optB88-vdW//rev-vdW-DF2 gives the reaction Ni(tmeda)(C2H4)Cl* → Ni(tmeda)Cl* + C2H4* on Al/Ni-terminated NiAl(110) (tmeda: tetramethylethylenediamine) (remark: the same calculation in rev-vdW-DF2 missed its lab check; a bond is so stretched that an adsorbate may be little more than its pieces; only an estimate, as no saddle converged) a forward activation barrier from the adsorbed reactant of 0.08 eV. LAK with a full core hole on r2SCAN geometries predicts that an O atom (neighbours Zn at 1.88 Å (which has 4 O), Zn at 1.99 Å (4 O), Zn at 2.03 Å (4 O), Zn at 2.09 Å (4 O); 3.8 Å from the defect) at an O vacancy (charge 0; the missing O was bonded to 2 Ga and 2 Zn; nearest metals Ga at 1.4 Å, Ga at 1.6 Å, Zn at 2.1 Å, Zn at 2.5 Å and Zn at 3.3 Å) in amorphous In-Ga-Zn oxide (In:Ga:Zn = 1:3:6) (remark: such values missed their lab check; a learned potential made the glass) has an E_onset(with defect) − E_onset(without defect) for the same atom's O K-edge absorption of 0.01 eV and an O K-edge NEXAFS centroid shift referenced to the same atom without the defect of 0.14 eV. scalar-relativistic MP2 predicts that a free pair of neutral oxygen and zirconium atoms (lowest state found, referenced to the free atoms) (remark: not checked against measurements; less sure, as one determinant describes the pair poorly) has a V(r = 0.7 Å) of 218.3 eV. r2SCAN+rVV10 gives the reaction Zr(OCH3)* + 3 F* → ZrF3(OCH3)(g) at the added Zr atom (originally bonded to 6 F) on β-ZrF4(100) decorated with a single ZrF4 unit (1.54 nm² supercell) (remark: not checked against measurements; a state may be metastable) an E_des of the etch product of 2.38 eV.